r2SCAN+rVV10 gives NiPo2 (space group P-3m1, trigonal) a states at the Fermi level of 0.56 per eV per atom.